r2SCAN gives orthorhombic lead titanium tin oxide Pb₂TiSnO₆ [Pmm2] (uniaxial ε_[100] = +1%, ε⊥ = 0) a me* of 0.64 m₀.
PBEsol predicts that orthorhombic Pb₄C₃Ge [Amm2] has an atomic volume of 21.6 Å^3/atom.
PBE+D3 gives rhombohedral MgLi₂Si₂O₆ [R3̄] (3 GPa) a hole effective mass (harmonic mean over directions) of 2.572 m₀.
PBEsol+D3 predicts that bütschliite CaK₂C₂O₆ (+3% biaxial strain parallel to (0001)) (remark: doubtful) has a hole effective mass (harmonic mean over directions) of 2.463 m₀.